First-principles data

At the rVV10 level, C32H22CuN8O4S4 (space group P1) (at 2 GPa) (remark: doubtful: the gap is so narrow that the bands may be inverted) shows an electron effective mass of 2.40 m0.